DFT results

With DFT (r2SCAN), we obtain for MgCo2In5 (space group P4_2/m, no. 84) a states at the Fermi level per eV per atom of its element (Co 3d) of 0.19, a states at the Fermi level per eV per atom of its element (In 5s) of 0.017 and a states at the Fermi level per eV per atom of its element (In 5p) of 0.088.
Calculations on BaPtGe2Si (space group I4mm) with DFT (r2SCAN) yield a states at the Fermi level of 0.33 per eV per atom.
Calculations on β-GeSe2 with r2SCAN+rVV10 yield an electrons per atom (filled shells, Ge 4s) of 1.3, a band centre from the valence band top (filled shells, Ge 4s) of -9.28 eV, an electrons per atom (filled shells, Ge 4p) of 2.2, an electrons per atom (filled shells, Se 4p) of 4.3 and a band centre from the valence band top (filled shells, Se 4p) of -2.11 eV.
Calculations on Li2HgS2 (space group C2/m, no. 12) with DFT (r2SCAN) yield a distance to the next valence band of 0.04 eV.
With DFT (r2SCAN), we obtain for YPd7Cu5 (space group Imm2) a colour CIELAB (L*) of 80, a colour CIELAB (a*) of 1, a colour CIELAB (b*) of 2 and a colour CIELAB (C*) of 2.
With DFT (r2SCAN), we obtain for Hf3Ga2Al2 (space group Immm, no. 71) a permittivity at 633 nm (ε1) of 4.6 and a permittivity at 633 nm (ε2) of 18.
With DFT (r2SCAN), we obtain for the 193Ir Mössbauer spectrum of Zr4Ni3Ir (space group Pmm2, no. 25) an isomer shift against Ir metal (Ir) of 2.45 mm/s.
With DFT (r2SCAN), we obtain for Au5Si2Bi2 (space group P-1, no. 2) a volume of 21.7 Å³/atom.
Calculations on Sr4HfP4 (space group P-43n, no. 218) with r2SCAN+rVV10 shifted to the HSE06 gap yield a refractive index at long wavelengths of 2.68, an electronic permittivity of 7.19, a refractive index at 589 nm of 3.19, an onset of direct absorption at 1 per μm of 2.26 eV, a theoretical onset above band gap of 0.01 eV and an onset of direct absorption at 10 per μm of 2.44 eV.
Calculations on BaLa2Mg (space group P4mm, no. 99) with DFT (r2SCAN) yield an absorption of a small sphere in water (400 to 700 nm) of 26 μm²/μm³ and an absorption of a small sphere in water (700 to 1350 nm) of 5.2 μm²/μm³.
With DFT (r2SCAN), we obtain for LaPdPt2Ga2 (space group P-3m1, no. 164) an energy of formation of -1.00 eV/atom.
Calculations on Fr2NaScCl6 (space group Fm-3m, no. 225) with r2SCAN+rVV10 shifted to the HSE06 gap yield an onset of direct absorption at 10 per μm of 5.79 eV, a direct absorption at 589 nm of 0.00 per μm and an efficiency of an ideal solar cell 0.5 μm thick by direct absorption of 0.0 %.
Calculations on Rb3Tl3GeI8 (space group R-3m, no. 166) with r2SCAN+rVV10 yield a mean Bader basin volume (Rb) of 29.9 Å³, a mean Bader basin volume (Tl) of 34.5 Å³, a mean Bader basin volume (Ge) of 20.2 Å³ and a mean Bader basin volume (I) of 53.2 Å³.
With DFT (r2SCAN), we obtain for Mg2NiCu5 (space group P4/mmm, no. 123) a shear modulus of 44.3 GPa, a Young's modulus of 118 GPa, a Poisson ratio of 0.33, a density of 6.95 g/cm³, a hydrostatic bulk modulus of 118 GPa and a universal anisotropy index of 2.6.
With r2SCAN+rVV10, we obtain for Tl3TaSeS3 (space group R3m, no. 160) a shear modulus of 8.8 GPa, a Young's modulus of 23.8 GPa, a Poisson ratio of 0.35, a density of 7.02 g/cm³, a hydrostatic bulk modulus of 27.0 GPa and a universal anisotropy index of 2.9.
With DFT (r2SCAN), we obtain for Fr2NaCdF6 (space group Fm-3m, no. 225) a net moment of 0.10 μB/atom.